When NaGdSe2 in R-3m, #166 is calculated with LDA (VWN), the largest atomic spin magnetic moment is 6.910 Bohr magnetons.
When La2VNiO6 in R-3, #148 ((0001) plane strained biaxially by +1%, remaining dimensions unchanged) is calculated with DFT (r2SCAN) (remark: not the ground state), the largest atomic spin magnetic moment is 1.627 Bohr magnetons, the elastic strain energy is 2.812 meV atom⁻¹ and the mean in-plane stress σ∥ (positive = tensile) is 4.177 GPa.
When Ti3VO8 in Immm, #71 (under biaxial strain of -1.5% in the (100) plane) is calculated with hybrid DFT (HSE06), the largest atomic spin magnetic moment is 0.985 Bohr magnetons.
We ran DFT (r2SCAN) on CoPtF6 in R-3, #148 and found that its largest atomic spin magnetic moment is 2.749 Bohr magnetons.